Relaxed structures from a DFT study of NO adsorbed on hydroxylated monoclinic HfO2(001), with 7.6 bridging OH per nm²

They can include metastable forms and reference structures, such as a clean host or a free molecule. Learned potentials proposed many of the starting structures, and made any amorphous part.

A slab (H16Hf32NO73, net moment 1 μB), relaxed in r2SCAN+rVV10 with the first 36 atoms held:
122
Lattice="10.179 0 0 0 10.3684 0 0 0 28" pbc="T T F"
H 3.292 1.962 5
H 8.381 1.962 5.001
H 3.289 7.146 5
H 8.379 7.145 5
O 3.831 1.323 5.473
O 8.92 1.323 5.473
O 3.829 6.508 5.472
O 8.919 6.507 5.472
H 0.565 0.193 5.641
H 5.654 0.192 5.641
H 0.564 5.377 5.64
H 5.653 5.374 5.643
O 4.339 3.885 5.775
O 9.429 3.885 5.775
O 4.34 9.069 5.774
O 9.429 9.069 5.774
O 1.188 0.791 6.1
O 6.277 0.791 6.099
O 1.187 5.975 6.099
O 6.276 5.973 6.1
Hf 2.993 4.966 6.691
Hf 8.083 4.966 6.691
Hf 2.994 10.15 6.691
Hf 8.083 10.15 6.691
Hf 5.069 2.405 6.925
Hf 10.159 2.406 6.925
Hf 5.069 7.59 6.924
Hf 10.158 7.59 6.924
O 1.733 3.438 7.218
O 6.823 3.437 7.218
O 1.733 8.621 7.218
O 6.823 8.621 7.218
O 3.591 1.225 8.029
O 8.681 1.225 8.029
O 3.591 6.409 8.028
O 8.681 6.409 8.028
O 4.034 3.887 8.312
O 9.123 3.887 8.311
O 4.035 9.072 8.312
O 9.122 9.071 8.314
O 0.814 1.644 8.835
O 5.905 1.642 8.835
O 0.815 6.828 8.834
O 5.904 6.827 8.834
Hf 2.463 2.77 9.202
Hf 7.553 2.771 9.203
Hf 2.463 7.955 9.201
Hf 7.55 7.957 9.204
Hf 4.703 0.216 9.658
Hf 9.789 0.218 9.656
Hf 4.698 5.402 9.654
Hf 9.789 5.402 9.654
O 1.297 4.258 9.945
O 6.385 4.256 9.947
O 1.3 9.446 9.942
O 6.389 9.443 9.953
O 3.132 1.326 10.598
O 8.218 1.327 10.602
O 3.13 6.511 10.595
O 8.218 6.512 10.597
O 3.62 3.838 10.876
O 8.71 3.838 10.874
O 3.625 9.022 10.875
O 8.713 9.025 10.883
O 0.361 0.901 11.533
O 5.453 0.903 11.539
O 0.359 6.085 11.531
O 5.453 6.09 11.53
Hf 2.053 4.947 11.817
Hf 7.146 4.95 11.816
Hf 2.054 10.128 11.817
Hf 7.152 10.136 11.832
Hf 4.28 2.397 12.271
Hf 9.374 2.397 12.274
Hf 4.294 7.585 12.27
Hf 9.377 7.585 12.273
O 0.854 3.511 12.626
O 5.939 3.515 12.629
O 0.872 8.674 12.609
O 5.961 8.688 12.627
O 2.703 1.278 13.171
O 7.797 1.287 13.186
O 2.721 6.461 13.165
O 7.8 6.469 13.171
O 3.166 3.944 13.437
O 8.255 3.951 13.43
O 3.178 9.129 13.435
O 8.277 9.139 13.459
O 4.982 1.764 14.271
O 10.08 1.762 14.261
O 5.005 6.939 14.27
O 10.097 6.928 14.262
Hf 1.674 2.758 14.543
Hf 6.75 2.77 14.533
Hf 1.687 7.928 14.529
Hf 6.771 7.948 14.546
Hf 3.736 0.212 14.79
Hf 8.841 0.227 14.83
Hf 3.752 5.393 14.787
Hf 8.837 5.396 14.784
O 0.48 4.393 15.344
O 5.578 4.405 15.345
O 0.496 9.556 15.289
O 5.561 9.582 15.325
O 2.379 1.284 15.72
O 7.386 1.26 15.715
O 2.402 6.464 15.714
O 7.489 6.468 15.717
H 6.182 10.219 15.745
H 1.103 5.003 15.788
H 6.201 5.023 15.782
H 1.103 10.158 15.764
O 2.925 3.839 15.99
O 8.022 3.823 15.977
O 2.916 9.023 15.992
O 8 9.025 16.013
H 8.601 3.209 16.437
H 3.455 3.195 16.465
H 3.457 8.382 16.459
H 8.525 8.373 16.483
N 9.355 1.134 17.106
O 9.191 0.681 18.146

A slab (H16Hf32NO73, net moment 1 μB), relaxed in r2SCAN+rVV10 with the first 36 atoms held:
122
Lattice="10.179 0 0 0 10.3684 0 0 0 28" pbc="T T F"
H 3.292 1.962 5
H 8.381 1.962 5.001
H 3.289 7.146 5
H 8.379 7.145 5
O 3.831 1.323 5.473
O 8.92 1.323 5.473
O 3.829 6.508 5.472
O 8.919 6.507 5.472
H 0.565 0.193 5.641
H 5.654 0.192 5.641
H 0.564 5.377 5.64
H 5.653 5.374 5.643
O 4.339 3.885 5.775
O 9.429 3.885 5.775
O 4.34 9.069 5.774
O 9.429 9.069 5.774
O 1.188 0.791 6.1
O 6.277 0.791 6.099
O 1.187 5.975 6.099
O 6.276 5.973 6.1
Hf 2.993 4.966 6.691
Hf 8.083 4.966 6.691
Hf 2.994 10.15 6.691
Hf 8.083 10.15 6.691
Hf 5.069 2.405 6.925
Hf 10.159 2.406 6.925
Hf 5.069 7.59 6.924
Hf 10.158 7.59 6.924
O 1.733 3.438 7.218
O 6.823 3.437 7.218
O 1.733 8.621 7.218
O 6.823 8.621 7.218
O 3.591 1.225 8.029
O 8.681 1.225 8.029
O 3.591 6.409 8.028
O 8.681 6.409 8.028
O 4.033 3.888 8.314
O 9.125 3.888 8.311
O 4.034 9.071 8.311
O 9.123 9.071 8.311
O 0.815 1.643 8.834
O 5.904 1.644 8.835
O 0.816 6.827 8.835
O 5.902 6.83 8.836
Hf 2.461 2.773 9.204
Hf 7.553 2.772 9.201
Hf 2.463 7.955 9.202
Hf 7.553 7.954 9.201
Hf 4.699 0.217 9.655
Hf 9.788 0.217 9.654
Hf 4.699 5.402 9.656
Hf 9.793 5.4 9.657
O 6.39 4.265 9.939
O 1.296 9.44 9.947
O 6.387 9.442 9.944
O 1.3 4.26 9.952
O 3.129 1.328 10.596
O 8.219 1.326 10.595
O 3.127 6.511 10.603
O 8.221 6.51 10.598
O 3.624 3.841 10.88
O 8.714 3.837 10.873
O 3.621 9.021 10.875
O 8.71 9.022 10.875
O 0.363 0.904 11.529
O 5.446 0.897 11.533
O 0.363 6.087 11.54
O 5.448 6.083 11.539
Hf 7.144 4.945 11.816
Hf 2.063 4.952 11.831
Hf 2.055 10.133 11.816
Hf 7.141 10.13 11.816
Hf 4.288 2.402 12.271
Hf 9.382 2.4 12.268
Hf 4.282 7.581 12.277
Hf 9.372 7.582 12.272
O 0.87 3.503 12.623
O 5.968 3.484 12.6
O 0.851 8.698 12.629
O 5.945 8.69 12.626
O 2.71 1.285 13.167
O 7.809 1.276 13.164
O 2.708 6.47 13.189
O 7.793 6.464 13.171
O 8.269 3.947 13.432
O 3.166 9.134 13.433
O 8.256 9.129 13.436
O 3.187 3.956 13.453
O 5.007 1.749 14.26
O 10.091 1.755 14.267
O 4.986 6.955 14.279
O 10.072 6.951 14.273
Hf 6.779 2.743 14.525
Hf 1.679 2.764 14.539
Hf 6.763 7.943 14.541
Hf 1.664 7.952 14.541
Hf 3.744 0.22 14.779
Hf 8.841 0.208 14.787
Hf 3.747 5.412 14.835
Hf 8.827 5.396 14.789
O 0.472 4.401 15.322
O 5.594 4.378 15.269
O 0.485 9.589 15.348
O 5.564 9.578 15.342
O 2.392 1.286 15.713
O 7.491 1.279 15.713
H 6.206 4.989 15.729
O 2.317 6.459 15.723
O 7.463 6.464 15.718
H 1.092 5.028 15.754
H 1.109 10.21 15.78
H 6.188 10.188 15.787
O 2.904 3.834 15.999
O 8.009 3.837 15.989
O 2.923 9.029 15.984
O 8.011 9.021 15.99
H 3.536 8.436 16.422
H 3.406 3.195 16.509
H 8.551 3.194 16.453
H 8.542 8.378 16.465
N 4.398 6.087 17.192
O 4.753 7.057 17.69

A slab (H16Hf32NO73, net moment 1 μB), relaxed in r2SCAN+rVV10 with the first 36 atoms held:
122
Lattice="10.179 0 0 0 10.3684 0 0 0 28" pbc="T T F"
H 3.292 1.962 5
H 8.381 1.962 5.001
H 3.289 7.146 5
H 8.379 7.145 5
O 3.831 1.323 5.473
O 8.92 1.323 5.473
O 3.829 6.508 5.472
O 8.919 6.507 5.472
H 0.565 0.193 5.641
H 5.654 0.192 5.641
H 0.564 5.377 5.64
H 5.653 5.374 5.643
O 4.339 3.885 5.775
O 9.429 3.885 5.775
O 4.34 9.069 5.774
O 9.429 9.069 5.774
O 1.188 0.791 6.1
O 6.277 0.791 6.099
O 1.187 5.975 6.099
O 6.276 5.973 6.1
Hf 2.993 4.966 6.691
Hf 8.083 4.966 6.691
Hf 2.994 10.15 6.691
Hf 8.083 10.15 6.691
Hf 5.069 2.405 6.925
Hf 10.159 2.406 6.925
Hf 5.069 7.59 6.924
Hf 10.158 7.59 6.924
O 1.733 3.438 7.218
O 6.823 3.437 7.218
O 1.733 8.621 7.218
O 6.823 8.621 7.218
O 3.591 1.225 8.029
O 8.681 1.225 8.029
O 3.591 6.409 8.028
O 8.681 6.409 8.028
O 4.034 3.887 8.313
O 9.123 3.887 8.313
O 4.034 9.071 8.312
O 9.123 9.071 8.312
O 0.816 1.643 8.834
O 5.905 1.642 8.834
O 0.815 6.826 8.834
O 5.905 6.827 8.834
Hf 2.463 2.771 9.203
Hf 7.552 2.771 9.203
Hf 2.462 7.955 9.202
Hf 7.552 7.955 9.203
Hf 4.699 0.217 9.656
Hf 9.789 0.218 9.656
Hf 4.699 5.402 9.655
Hf 9.789 5.402 9.655
O 1.297 4.257 9.948
O 6.386 4.257 9.948
O 1.296 9.441 9.948
O 6.386 9.441 9.949
O 3.13 1.327 10.597
O 8.219 1.327 10.597
O 3.13 6.511 10.596
O 8.219 6.511 10.597
O 3.622 3.839 10.878
O 8.712 3.839 10.878
O 3.622 9.023 10.877
O 8.711 9.023 10.878
O 0.363 0.906 11.533
O 5.453 0.906 11.532
O 0.363 6.09 11.532
O 5.452 6.09 11.532
Hf 2.055 4.948 11.82
Hf 7.144 4.948 11.821
Hf 2.055 10.132 11.82
Hf 7.145 10.132 11.821
Hf 4.288 2.4 12.274
Hf 9.378 2.4 12.274
Hf 4.288 7.585 12.273
Hf 9.377 7.584 12.274
O 0.859 3.51 12.628
O 5.947 3.511 12.628
O 0.858 8.695 12.629
O 5.948 8.695 12.629
O 2.711 1.282 13.171
O 7.802 1.281 13.171
O 2.713 6.466 13.169
O 7.8 6.465 13.171
O 3.172 3.946 13.441
O 8.261 3.947 13.44
O 3.171 9.132 13.438
O 8.261 9.131 13.441
O 5.002 1.756 14.27
O 10.091 1.756 14.272
O 4.999 6.941 14.271
O 10.089 6.94 14.27
Hf 1.677 2.762 14.547
Hf 6.769 2.76 14.545
Hf 1.679 7.943 14.544
Hf 6.766 7.945 14.546
Hf 3.746 0.215 14.791
Hf 8.837 0.214 14.793
Hf 3.747 5.397 14.789
Hf 8.835 5.399 14.792
O 0.479 4.397 15.339
O 5.57 4.397 15.339
O 0.481 9.579 15.34
O 5.57 9.584 15.34
O 2.402 1.297 15.719
O 7.489 1.293 15.718
O 2.385 6.465 15.712
O 7.485 6.477 15.718
H 1.102 5.014 15.778
H 6.189 5.003 15.796
H 1.101 10.179 15.802
H 6.191 10.189 15.794
O 8.007 3.849 15.996
O 2.921 3.853 16.003
O 2.921 9.03 15.991
O 8.008 9.033 15.997
H 3.458 3.203 16.463
H 8.538 3.208 16.475
H 3.457 8.414 16.497
H 8.537 8.393 16.478
O 3.584 7.114 18.415
N 2.484 7.007 18.723
